DFT results

[r2SCAN+rVV10] Ba1 Li2 O7 Ta2(1 0 1) slab [No. 139]: surface energy = 1.2 J/m²
[r2SCAN] Be2 Mn1 Si1(1 0 1) slab [No. 119]: surface energy = 2.4 J/m²